First-principles data

Within transition-state theory on r²SCAN+rVV10, one CH4 molecule in glassy SiO2 of low density (in the ring of 8 Si and 8 O forming one cell's limiting constriction, whose centre lies 2.62 Å from the nearest atom of the undistorted network, shortest contact 2.31 Å for H···O) (remark: not checked against measurements; the glass is a bond-switching model; uncertain by an order of magnitude or more; a real film may be far more permeable) is found to have a log10 of that cell's dilute-gas permeability in mol/(m s Pa) at 25 °C of -17.1, a log10 of that cell's dilute-gas permeability in mol/(m s Pa) at 200 °C of -16.0, a log10 of that cell's dilute-gas permeability in mol/(m s Pa) at 400 °C of -15.4 and a log10 of that cell's dilute-gas permeability in mol/(m s Pa) at 900 °C of -14.6.